{"formula": "tetragonal Pt2YLa2", "sg": "P4/mbm", "xc": "DFT-r2SCAN", "number of 5d electrons per platinum atom in filled states": 9.0, "EF-referenced center of mass of the occupied Pt 5d partial DOS [eV]": -3.51}
{"formula": "rhombohedral ZrULi2O6", "sg": "R3", "xc": "DFT-r2SCAN", "number of 6d electrons per uranium atom in filled states": 1.7, "U 6d-band center vs. VBM (occupied states) [eV]": -3.20, "number of 5f electrons per uranium atom in filled states": 2.4, "U 5f-band center vs. VBM (occupied states) [eV]": -1.79, "number of 4d electrons per zirconium atom in filled states": 1.7, "Zr 4d-band center vs. VBM (occupied states) [eV]": -2.91}
{"formula": "rhombohedral Ga4NiCo2Mn", "sg": "R-3m", "xc": "DFT-r2SCAN", "number of 3d electrons per manganese atom in filled states": 5.7, "EF-referenced center of mass of the occupied Mn 3d partial DOS [eV]": -3.13, "number of 3d electrons per cobalt atom in filled states": 8.0, "EF-referenced center of mass of the occupied Co 3d partial DOS [eV]": -2.02, "number of 3d electrons per nickel atom in filled states": 8.9, "EF-referenced center of mass of the occupied Ni 3d partial DOS [eV]": -2.49}
{"formula": "monoclinic Sn2OF2", "sg": "P21/m", "xc": "r²SCAN+rVV10", "number of 5s electrons per tin atom in filled states": 1.6, "Sn 5s-band center vs. VBM (occupied states) [eV]": -4.85, "number of 5p electrons per tin atom in filled states": 1.1, "Sn 5p-band center vs. VBM (occupied states) [eV]": -4.01, "number of 2p electrons per oxygen atom in filled states": 5.0, "O 2p-band center vs. VBM (occupied states) [eV]": -4.16}
{"formula": "triclinic RhNi7Fe4", "sg": "P-1", "xc": "DFT-r2SCAN", "number of 3d electrons per iron atom in filled states": 6.6, "EF-referenced center of mass of the occupied Fe 3d partial DOS [eV]": -3.36, "number of 3d electrons per nickel atom in filled states": 8.8, "EF-referenced center of mass of the occupied Ni 3d partial DOS [eV]": -2.30, "number of 4d electrons per rhodium atom in filled states": 8.4, "EF-referenced center of mass of the occupied Rh 4d partial DOS [eV]": -3.10}
{"formula": "tetragonal Bi5Ba8Te", "sg": "I-4", "xc": "r²SCAN+rVV10", "number of 5p electrons per barium atom in filled states": 6.0, "EF-referenced center of mass of the occupied Ba 5p partial DOS [eV]": -13.44, "number of 6s electrons per bismuth atom in filled states": 1.8, "EF-referenced center of mass of the occupied Bi 6s partial DOS [eV]": -9.33, "number of 6p electrons per bismuth atom in filled states": 4.8, "EF-referenced center of mass of the occupied Bi 6p partial DOS [eV]": -0.78}
{"formula": "Na3TbEr2S6", "sg": "C2/m", "xc": "DFT-r2SCAN", "number of 5d electrons per terbium atom in filled states": 1.8, "number of 5d electrons per erbium atom in filled states": 1.8, "number of 3p electrons per sulfur atom in filled states": 4.9, "S 3p-band center vs. VBM (occupied states) [eV]": -1.58}
{"formula": "monoclinic NpIn2PbCl8", "sg": "P2/m", "xc": "r²SCAN+U", "number of 6s electrons per lead atom in filled states": 2.0, "Pb 6s-band center vs. VBM (occupied states) [eV]": -7.04, "number of 6p electrons per lead atom in filled states": 1.2, "number of 5s electrons per indium atom in filled states": 1.9, "In 5s-band center vs. VBM (occupied states) [eV]": -1.90, "number of 5p electrons per indium atom in filled states": 0.7}
{"formula": "monoclinic VRb2Se2S", "sg": "C2/m", "xc": "r²SCAN+rVV10", "number of 3p electrons per sulfur atom in filled states": 4.7, "S 3p-band center vs. VBM (occupied states) [eV]": -3.35}
{"formula": "orthorhombic Zn3Pr", "sg": "Pnma", "xc": "DFT-r2SCAN", "number of 5d electrons per praseodymium atom in filled states": 3.1, "EF-referenced center of mass of the occupied Pr 5d partial DOS [eV]": -1.85, "number of 3d electrons per zinc atom in filled states": 10, "EF-referenced center of mass of the occupied Zn 3d partial DOS [eV]": -7.24}
{"formula": "orthorhombic C7H9Br4NTi", "sg": "Aea2", "xc": "r²SCAN+rVV10", "number of 2p electrons per carbon atom in filled states": 2.9, "C 2p-band center vs. VBM (occupied states) [eV]": -4.19, "number of 4p electrons per bromine atom in filled states": 5.3, "Br 4p-band center vs. VBM (occupied states) [eV]": -1.31}
{"formula": "SnBiAs2", "sg": "R-3m", "xc": "r²SCAN+rVV10", "number of 5s electrons per tin atom in filled states": 1.6, "EF-referenced center of mass of the occupied Sn 5s partial DOS [eV]": -6.90, "number of 5p electrons per tin atom in filled states": 2.1, "number of 6s electrons per bismuth atom in filled states": 1.9, "EF-referenced center of mass of the occupied Bi 6s partial DOS [eV]": -10.85, "number of 6p electrons per bismuth atom in filled states": 2.6}
{"formula": "orthorhombic Ba2SiAs3", "sg": "Cmce", "xc": "r²SCAN+rVV10", "number of 5p electrons per barium atom in filled states": 6.0, "EF-referenced center of mass of the occupied Ba 5p partial DOS [eV]": -12.88, "number of 3p electrons per silicon atom in filled states": 2.5, "number of 4s electrons per arsenic atom in filled states": 1.7, "EF-referenced center of mass of the occupied As 4s partial DOS [eV]": -9.75, "number of 4p electrons per arsenic atom in filled states": 4.2}
{"formula": "hexagonal SnAgCa", "sg": "P-6m2", "xc": "DFT-r2SCAN", "number of 4d electrons per silver atom in filled states": 9.8, "EF-referenced center of mass of the occupied Ag 4d partial DOS [eV]": -5.22, "number of 5s electrons per tin atom in filled states": 1.6, "EF-referenced center of mass of the occupied Sn 5s partial DOS [eV]": -7.53, "number of 5p electrons per tin atom in filled states": 3.7, "EF-referenced center of mass of the occupied Sn 5p partial DOS [eV]": -2.26}
{"formula": "CrVO4-type iron vanadate", "xc": "r²SCAN+U", "number of 3d electrons per iron atom in filled states": 5.6, "Fe 3d-band center vs. VBM (occupied states) [eV]": -5.79, "number of 3d electrons per vanadium atom in filled states": 2.9, "V 3d-band center vs. VBM (occupied states) [eV]": -3.20, "number of 2p electrons per oxygen atom in filled states": 4.9, "O 2p-band center vs. VBM (occupied states) [eV]": -2.45}
{"formula": "Rb2TlZrOF5", "sg": "I4mm", "xc": "DFT-r2SCAN", "number of 4d electrons per zirconium atom in filled states": 1.7, "Zr 4d-band center vs. VBM (occupied states) [eV]": -3.87, "number of 2p electrons per oxygen atom in filled states": 4.9, "O 2p-band center vs. VBM (occupied states) [eV]": -1.33, "number of 2p electrons per fluorine atom in filled states": 5.6, "F 2p-band center vs. VBM (occupied states) [eV]": -4.00}